Computed values

baddeleyite-type HfO$_2$, Cr substituting for Hf (Cr$_{Hf}$), most favourable atomic arrangement for each defect charge by DD-r²SCAN (remark: the supercell may bias an open shell's anisotropy; not checked against measurements) -> slope of the formation energy with tensile biaxial strain in the (001) plane (charge -1, Fermi level at the valence band top) 82 meV/%, slope of the formation energy with tensile strain under uniaxial stress along [100] (charge -1, Fermi level at the valence band top) -34 meV/%